[optPBE-vdW] monoclinic ZrIr2SSe5 (space group Cm, No. 8), under 4.5 GPa pressure: volume = 20.3 Å³ per atom